Calculated properties

ordered Ru2NiAl1.5Ga1.5 (I4/mmm) was studied in HSE06 hybrid DFT, where its atomic volume equals 12.9 A^3/atom.